Ru(0001) (clean) vs. a-Al2O3 (7.2 OH nm⁻²), initial uptake of isopropoxodimethylaluminium after the inhibitor acetic acid (100 Pa; a full layer wherever it stays), p_precursor = 10 Pa by transition-state theory on r2SCAN+rVV10 (no better than guessing on published processes) (remark: this method missed its lab check on sticking probabilities; first steps on ideal surfaces, not a film's selectivity; one patch of a glass that a learned potential made; the slab has a lower form; this approach missed its lab check on selectivity; uptake on Al2O3 may be too low; uptake on Ru(0001) may be too low) => log10 of the uptake rate on Ru(0001) over that on Al2O3 (150 °C) 5.8, log10 of the uptake rate on Ru(0001) over that on Al2O3 (250 °C) 5.2